Simulation summary

Crystal & Case & Functional & Remark & Result \\
\hline
unsupported 6-cation-layer (010) slab cleaved from ferroelectric o-HfO₂ (Pca21) & polar axis c, with 3 H2O taken up on each face per 26 Å² cell & HSE06 on r2SCAN+rVV10 geometries & not checked against measurements; some molecules are loosely bound and turn easily; sensitive to the arrangement of H; the k-mesh can miss a band edge & ionisation energy (face with the higher vacuum level) 7.33 eV; ionisation energy (face with the lower vacuum level) 7.29 eV; electron affinity (face with the higher vacuum level) 1.11 eV; electron affinity (face with the lower vacuum level) 1.07 eV; calculated band gap (counting any surface states) 6.22 eV \\
a free-standing (011) film of 12 cation layers cut from polar orthorhombic (Pca21) Hf0.5Zr0.5O2 & polar axis c, Hf and Zr in alternate planes, with 1 × (OH⁻ added on the positive face and H⁺ added on the negative face) per 37 Å² cell & r2SCAN+rVV10 & the same calculation in HSE06 missed its lab check; sensitive to the arrangement of H; the k-mesh can miss a band edge & ionisation energy (from the bulk band edge, polarization's positive face) 7.46 eV; ionisation energy (from the bulk band edge, polarization's negative face) 6.07 eV \\
free-standing ZrO₂ slab (parent phase: tetragonal P42/nmc, orientation: (001), cation layers: 6) & indexed on a 3.6 × 3.6 × 5.2 Å cell, with 2 NH3 taken up on each face per 26 Å² cell & HSE06 on r2SCAN+rVV10 geometries & not checked against measurements; it may have no barrier to the lower form; sensitive to the arrangement of H; only metastable; the k-mesh can miss a band edge & ionisation energy (mean of both faces) 5.13 eV \\
free-standing TiO₂ in the rutile structure (P42/mnm, (110) slab, thickness = 4 cation layers) & 2×1 cell, with 2 HF taken up on each face per 38 Å² cell & one-shot HSE06 on r2SCAN+rVV10 orbitals and geometries & not checked against measurements; sensitive to the arrangement of H; the k-mesh can miss a band edge & ionisation energy (mean of both faces) 8.06 eV \\
freestanding (112̄0)-oriented α-Ga₂O₃ (corundum structure, R3̄c) film 6 cation layers thick & indexed on a 5.0 × 5.0 × 13.4 Å cell, bare & one-shot HSE06 on r2SCAN+rVV10 orbitals and geometries & not checked against measurements; the k-mesh can miss a band edge & ionisation energy (mean of both faces) 8.27 eV; electron affinity (mean of both faces) 4.69 eV; calculated band gap (counting any surface states) 3.58 eV \\